First-principles data

Within DFT (r2SCAN), a neutral Cd-on-Os antisite defect (next to 5 Cd, 4 Os and 4 Si) in osmium cadmium silicide Os₄Cd₃Si₃ (C2/m, No. 12) (30-atom cell) is found to have a DOS near EF (about ±0.4 eV) of 0.465 states/eV per atom. A neutral Ti vacancy in titanium vanadium ruthenium carbide TiVRuC (P3̄m1, No. 164) (32-atom cell) was studied in DFT (PBEsol), where its DOS near EF (about ±0.4 eV) equals 0.709 states/eV per atom. An isolated sheet of Hf2 S1 Se3 Te4 Zr2 was studied in DFT (PBEsol), where its DOS near EF (about ±0.4 eV) equals 0.213 states/eV per atom and its E_mix (reference: Hf₂Zr₂S₅Se₃ and Hf₂Zr₂Te₅Se₃ sheets of the same type) equals 4.753 meV/atom. A neutral S vacancy (next to 2 Hf and 1 V) in hafnium vanadium sulfide HfVS₄ (C2/m, No. 12) (36-atom cell) was studied in PBE+D3(BJ), where its DOS near EF (about ±0.4 eV) equals 0.438 states/eV per atom, its spin polarization near the Fermi level equals 73.43 %, its net μ_spin per cell equals 7.974 μB and its maximum site-projected spin moment equals 1.267 μB. Within DFT (PBEsol), the tungsten rhenium oxide WReO₆ (P4/mmm, No. 123) is found to have a DOS near EF (about ±0.4 eV) of 0.164 states/eV per atom. Cu1 P1 Si1 Zr1 (P4/nmm, No. 129) was studied in DFT (PBE), where its DOS near EF (about ±0.4 eV) equals 0.167 states/eV per atom. Within vdW-DF-cx, Bi replacing Se (next to 3 Ti) in Mo1 Se2 Te2 Ti1 (P3m1, No. 156) (1 in 8) is found to have a DOS near EF (about ±0.4 eV) of 0.464 states/eV per atom. Within revPBE, the Pt-Au-Ag compound Pt₃Au₂Ag (Amm2, No. 38) is found to have a DOS near EF (about ±0.4 eV) of 0.513 states/eV per atom.